Simulation summary

When an O4 Sr1 Te1(001) slab (space group C2/c, #15) (4.1 Å slab) is calculated with N12, the electron affinity is 3.77 eV.
We ran HISS on the (100) surface of Cd5OS4 (space group I-4m2) (6.1 Å film) (remark: doubtful: the cells may differ in a second way, such as a distortion that only some of them made, so their differences needn't come from the stated change) and found that its electron affinity is 3.98 eV.
We ran HISS on a Br4 Cs2 I2 Sn1(100) slab (space group I4/mmm, #139) (11.9 Å slab) and found that its electron affinity is 4.84 eV.
We ran r²SCAN on the point defect Al_Mo in a sheet of Mo1 Te2 (1 out of 12) and found that its electron affinity is 4.80 eV.
When a two-dimensional (2D) nanosheet of H2 Hf1 Se1 (space group R-3m, #166) (1L) is calculated with r²SCAN+D3(BJ), the electron affinity is 4.66 eV.
We ran HSE06 on the (110) surface of K2NaIrH6 (space group Fm-3m) (5.7 Å film) and found that its electron affinity is 1.54 eV.
We ran LDA on the (110) surface of LiAlSe2 (space group I-42d) (4.1 Å film) and found that its electron affinity is 3.36 eV.
We ran HSE06 on an Au1 Sb1 Sn1 Te3(010) slab (space group P2_1/m, #11) (4.3 Å slab) and found that its electron affinity is 3.91 eV.
When a two-dimensional (2D) nanosheet of Cl1 Sc1 Se1 (space group Pmmn, #59) (1L) is calculated with EV93, the electron affinity is 4.11 eV.
When an O1 Pb1(010) slab (space group P2_12_12_1, #19) (8.2 Å slab) is calculated with GAM, the electron affinity is 2.20 eV.
When a two-dimensional (2D) nanosheet of ordered GaSe0.75S0.25 (space group Cm, #8) (1L) is calculated with rev-vdW-DF2 (remark: doubtful), the electron affinity is 4.17 eV.
We ran HSE06+D3(BJ) on a sheet of HgVO3 (space group P-1) (2 layers) and found that its electron affinity is 5.00 eV.
We ran LDA on a Ga2 N1 P1(010) slab (space group Cm, #8) (7.0 Å slab) and found that its electron affinity is 4.44 eV.
We ran AM05 on a two-dimensional (2D) nanosheet of ordered Cd0.5Hg0.5Te and found that its electron affinity is 3.47 eV.
When a two-dimensional (2D) nanosheet of At1 Po1 Rh1 (space group C2/m, #12) (2-layer-thick film) is calculated with N12-SX, the electron affinity is 3.55 eV.
When a Se1 Sr3 Te2(001) slab (space group Immm, #71) (6.9 Å slab) is calculated with optB88-vdW, the electron affinity is 2.72 eV.
When a two-dimensional (2D) nanosheet of At1 Ca1 F1 (space group P4/nmm, #129) (1L) is calculated with r²SCAN+D3(BJ), the electron affinity is 2.02 eV.
We ran HSE06@PBE on a La1 Lu1 O3(11-20) slab (space group P3m1, #156) (3.7 Å slab) and found that its electron affinity is 1.37 eV.
We ran LDA on an ordered AlP0.5Sb0.5(11-20) slab (space group R3m, #160) (6.2 Å slab) and found that its electron affinity is 5.17 eV.
We ran LDA on the (001) surface of CsTl4I5 (space group Immm) (12.5 Å film) and found that its electron affinity is 2.79 eV.
When a Cd1 Ge1 Se4 Tl2(001) slab (space group I-42m, #121) (6.7 Å slab) is calculated with r²SCAN, the electron affinity is 5.34 eV.
When an ordered Sc0.5Ga0.5N(010) slab (space group Cm, #8) (8.4 Å slab) is calculated with r²SCAN, the electron affinity is 2.29 eV.
When a two-dimensional (2D) nanosheet of I2 S2 Zr1 (space group P-1, #2) (2-layer-thick film) is calculated with rVV10, the electron affinity is 4.75 eV.
When a Ca2 La1 O6 Sb1(001) slab (space group P2_1/c, #14) (12.3 Å slab) is calculated with HISS+SOC (remark: doubtful: the cells may differ in a second way, such as a distortion that only some of them made, so their differences needn't come from the stated change), the electron affinity is 1.13 eV.